First-principles data

r2SCAN meta-GGA run on RhInGa (Pnma) finished: real relative permittivity (n² − k²) at 633 nm = 4.5, imaginary part of the relative permittivity at 633 nm = 18
r2SCAN meta-GGA run on Rh2Ge3 (C2/m) finished: real relative permittivity (n² − k²) at 633 nm = 11, imaginary part of the relative permittivity at 633 nm = 21